ordered Hf0.5Zr0.5Ti2VSi4 (space group #65) was studied in MS2 (remark: doubtful: it includes the strain energy of another functional's geometry), where its energy of mixing from ZrTi2VSi4 and HfTi2VSi4 in the Pmmm structure equals 0.227 meV/atom.